Simulation summary

monoclinic NaCuSO4F in C2/c by r2SCAN+U -> V/N 11.6 Å³/atom